Compound  Theory  Remark  Total dielectric constant (electronic + ionic)
40.5Al2O3·24.8Ta2O5·34.7HfO2 glass  r2SCAN  a learned potential made the glass  12.594
92HfO2·8ZrO2 glass  r2SCAN  a learned potential made the glass  20.886
Ge23Te66Se11 glass  r2SCAN  a learned potential made the glass  26.152
In7Ge23Se30S40 glass  r2SCAN  a learned potential made the glass  8.390
amorphous Zr73Hf27 oxynitride with 26% N  r2SCAN  a learned potential made the glass  25.762
P12Se88 glass  r2SCAN  a learned potential made the glass  8.642
Si81H19 glass (2.066 g/cm3)  r2SCAN  a learned potential made the glass  12.504
amorphous Hf63Al19Si18 oxide  r2SCAN  a learned potential made the glass  14.394